Simulation summary

Formula & Space group & System & Method & Result \\
\hline
Cu2ZnPbS2Se2 & Fmm2 & - & r²SCAN+SOC & density of states N(E) averaged over approximately E$_F$ ± 0.2 eV 0.265 states/eV per atom \\
Co$_2$Pt$_5$Ni$_3$ & C2/m, No. 12 & - & r²SCAN-L & density of states N(E) averaged over approximately E$_F$ ± 0.2 eV 1.056 states/eV per atom; spin polarization near the Fermi level -58.65 %; highest spin magnetic moment among all atomic sites 1.957 μ_B \\
Mg2TaSe3 & P-3m1 & - & DFT (LDA) & density of states N(E) averaged over approximately E$_F$ ± 0.2 eV 0.377 states/eV per atom \\
Sb$_2$Al$_2$NAs$_3$ & P$\bar{4}$m2, No. 115 & - & DFT (r2SCAN) & density of states N(E) averaged over approximately E$_F$ ± 0.2 eV 0.407 states/eV per atom \\
Fe3CoSi4 & R3 & +3.6% biaxial strain in the (0001) plane & hybrid DFT (HSE06) & density of states N(E) averaged over approximately E$_F$ ± 0.2 eV 0.209 states/eV per atom; spin polarization near the Fermi level 27.41 %; highest spin magnetic moment among all atomic sites 1.938 μ_B \\
Hf2CoN2 & I4/mmm & - & r²SCAN-L & density of states N(E) averaged over approximately E$_F$ ± 0.2 eV 0.191 states/eV per atom; spin polarization near the Fermi level 66.99 % \\
Nb$_6$WSi & Pm$\bar{3}$, No. 200 & lattice parameters set to V$_6$WSi values & BEEF-vdW & density of states N(E) averaged over approximately E$_F$ ± 0.2 eV 0.551 states/eV per atom \\
Sb$_2$GaP$_2$As & Immm, No. 71 & pressurized to 10 GPa & MS-PBEl & density of states N(E) averaged over approximately E$_F$ ± 0.2 eV 0.371 states/eV per atom \\